{"formula": "4H-SiC(0001), with one OH on each top Si atom", "case": "ordered monolayer of the silanetriol C4H12O3Si (O-H* + R-Si(OH)3 → O-Si(OH)2R* + H2O, R = butyl), 4.88 molecules per nm², 2 per cell", "xc": "BEEF-vdW on rev-vdW-DF2 geometries", "remark": "not checked against measurements; on the hexagonally stacked one of this polytype's two terraces; the silanes aren't cross-linked", "per-molecule reaction energy ΔEr (from the uncoated surface and gaseous reactant, ΔEr < 0 favorable) [eV]": 0.54}
{"formula": "pristine Ir(111)", "case": "ordered monolayer of the phosphonic acid C11H26NO3P (R-PO(OH)2 → RPO3H* + ½ H2, R = 11-aminoundecyl), 3.93 molecules per nm², 1 per cell", "xc": "rev-vdW-DF2", "remark": "not checked against measurements; a thicker slab probably binds a little more strongly", "per-molecule reaction energy ΔEr (from the uncoated surface and gaseous reactant, ΔEr < 0 favorable) [eV]": -2.24, "areal reaction energy ΔE/A (uncoated surface and gas as reference, ΔE < 0 favorable) [eV/nm²]": -8.8}
{"formula": "clean wz-ZnO(10-10) surface", "case": "ordered monolayer of the amine C10H6F17N (R-NH2 → RNH2*, R = 1H,1H,2H,2H-perfluorodecyl), 1.99 molecules per nm², 1 per cell", "xc": "rev-vdW-DF2", "remark": "not checked against measurements", "per-molecule reaction energy ΔEr (from the uncoated surface and gaseous reactant, ΔEr < 0 favorable) [eV]": -2.20, "areal reaction energy ΔE/A (uncoated surface and gas as reference, ΔE < 0 favorable) [eV/nm²]": -4.4}
{"formula": "clean MgO(100) surface", "case": "ordered monolayer of the alcohol C4H10O (R-OH → RO* + H*, R = butyl, H* on a surface anion), 3.25 molecules per nm², 2 per cell", "xc": "rev-vdW-DF2", "remark": "not checked against measurements; protons moved, so the layer isn't quite the equation's product", "per-molecule reaction energy ΔEr (from the uncoated surface and gaseous reactant, ΔEr < 0 favorable) [eV]": -1.04, "areal reaction energy ΔE/A (uncoated surface and gas as reference, ΔE < 0 favorable) [eV/nm²]": -3.4}
{"formula": "clean AlN(10-10) surface", "case": "ordered monolayer of the phosphonic acid C11H25O3P (R-PO(OH)2 → RPO3H* + H*, R = undecyl, H* on a surface anion), 3.24 molecules per nm², 1 per cell", "xc": "r2SCAN+rVV10 on rev-vdW-DF2 geometries", "remark": "not checked against measurements; protons moved, so the layer isn't quite the equation's product", "per-molecule reaction energy ΔEr (from the uncoated surface and gaseous reactant, ΔEr < 0 favorable) [eV]": -7.70}
{"formula": "pristine Ta(110)", "case": "ordered monolayer of the phosphonic acid C11H25O3P (R-PO(OH)2 → RPO3H* + ½ H2, R = undecyl), 4.35 molecules per nm², 1 per cell", "xc": "BEEF-vdW on rev-vdW-DF2 geometries", "remark": "not checked against measurements", "per-molecule reaction energy ΔEr (from the uncoated surface and gaseous reactant, ΔEr < 0 favorable) [eV]": -3.48, "Φ_bare [eV]": 5.01}
{"formula": "pristine Ni(111)", "case": "ordered monolayer of the amine C10H6F17N (R-NH2 → RNH2*, R = 1H,1H,2H,2H-perfluorodecyl), 3.21 molecules per nm², 1 per cell", "xc": "BEEF-vdW on rev-vdW-DF2 geometries", "remark": "not checked against measurements", "per-molecule reaction energy ΔEr (from the uncoated surface and gaseous reactant, ΔEr < 0 favorable) [eV]": -1.38, "Φ_bare [eV]": 5.28}
{"formula": "pristine Rh(111)", "case": "ordered monolayer of the carboxylic acid C11H5F17O2 (R-COOH → RCOO* + ½ H2, R = 1H,1H,2H,2H-perfluorodecyl), 2.68 molecules per nm², 1 per cell", "xc": "BEEF-vdW on rev-vdW-DF2 geometries", "remark": "not checked against measurements", "per-molecule reaction energy ΔEr (from the uncoated surface and gaseous reactant, ΔEr < 0 favorable) [eV]": -1.46, "Φ_bare [eV]": 5.36}
{"formula": "pristine Ag(111)", "case": "ordered monolayer of the phosphonic acid C7H9O3P (R-PO(OH)2 → RPO3H* + ½ H2, R = benzyl), 3.47 molecules per nm², 1 per cell", "xc": "optB88-vdW on rev-vdW-DF2 geometries", "remark": "not checked against measurements", "per-molecule reaction energy ΔEr (from the uncoated surface and gaseous reactant, ΔEr < 0 favorable) [eV]": -1.78}
{"formula": "pristine Co(0001)", "case": "ordered monolayer of the carboxylic acid C13H10O2 (R-COOH → RCOO* + ½ H2, R = biphenyl-4-yl), 3.17 molecules per nm², 1 per cell", "xc": "optB88-vdW on rev-vdW-DF2 geometries", "remark": "not checked against measurements", "per-molecule reaction energy ΔEr (from the uncoated surface and gaseous reactant, ΔEr < 0 favorable) [eV]": -1.91}
{"formula": "pristine Nb(110)", "case": "ordered monolayer of the carboxylic acid C19H38O2 (R-COOH → RCOO* + ½ H2, R = octadecyl), 4.34 molecules per nm², 1 per cell", "xc": "optB88-vdW on rev-vdW-DF2 geometries", "remark": "not checked against measurements; a carboxylate has bent over, and binds through its carbon too", "per-molecule reaction energy ΔEr (from the uncoated surface and gaseous reactant, ΔEr < 0 favorable) [eV]": -5.21}
{"formula": "bare Au(111)", "case": "ordered monolayer of the phosphonic acid C12H11O3P (R-PO(OH)2 → RPO3H* + ½ H2, R = biphenyl-4-yl), 3.92 molecules per nm², 2 per cell", "xc": "optB88-vdW on rev-vdW-DF2 geometries", "remark": "not checked against measurements; without the herringbone reconstruction", "per-molecule reaction energy ΔEr (from the uncoated surface and gaseous reactant, ΔEr < 0 favorable) [eV]": -1.37}